Calculated properties

HSE06-D3(BJ)//r²SCAN+rVV10 run on Ge(111), with one H on each top Ge atom, etch step (*Ge)GeH3 → *GeH + GeH2(g) (GeH2 leaving), 1.25 nm² cell (remark: r2SCAN+rVV10 missed its lab check on barriers; a lower path may exist; the products lie above the transition state; the saddle covers only part of the step) finished: ΔE‡ = 1.64 eV, effective activation energy E_a,eff (largest rise from any state to any subsequent state, desorption included) = 2.47 eV
r²SCAN+rVV10 run on single-silanol-terminated (101) surface of α-cristobalite SiO₂ with a hydroxyl density of 4.9 nm⁻², etch step (*O)3SiF + H2O(g) → (*O)2SiF(OH) + *OH (H2O breaking the Si-O back bond; biaxially strained by -2%), 1.57 nm² cell (remark: this method missed its lab check on barriers; a higher saddle may lie on the way) finished: E_a (from the adsorbed state) = 1.77 eV, transition-state energy relative to the separated reactants = 1.06 eV, E_a,rev = 1.14 eV
HSE06-D3(BJ)//r²SCAN+rVV10 run on β-Si₃N₄(0001) surface with 6.0 OH groups and 6.0 NH groups per nm², etch step (*N)Si(OH)3 + H2O(g) + H2O(g) → *NH + H2O(g) + Si(OH)4(g) (H2O breaking the last Si-N back bond, with a second H2O as the proton's relay; once the site has reacted with 2 H2O), 1.50 nm² cell (remark: r2SCAN+rVV10 missed its lab check on barriers; a higher saddle may lie on the way; the reference surface relaxed to a lower form; the surface is metastable, as it has a lower form) finished: E_a (from the adsorbed state) = 2.06 eV, transition-state energy relative to the separated reactants = 0.94 eV, backward barrier from the surface-bound products = 2.40 eV